First-principles data

- HfO2 (space group Pca21), C on O's site next to Si on Hf's site, charge +1, at a 4-fold site of O, C1 symmetry, local vibrational mode: the 2nd highest of 4, mainly a stretch of O-Si: RPBE at r²SCAN's lattice (remark: its lab check passed, but had no case like this) harmonic vibrational wavenumber 855 cm-1
- SiO2(101) (α-cristobalite, 4.9 single silanols/nm²), band of the N-N stretch of NH2 bonded to N and Ru (mixed with the wag of NH2 bonded to N and Ru; one mode per cell) at the reacting site after the step O-Ru(EtCp)* + N2H4 → O-Ru(NHNH2)* + EtCpH (earlier: Ru(EtCp)(dmpd) binds at O-H and loses dmpd as Hdmpd; dmpd = 2,4-dimethylpentadienyl), 1.6 nm² surface cell: PBEsol (remark: not checked against measurements; the product may have lower forms) IR intensity per cell with the field normal to the surface 2.7 km/mol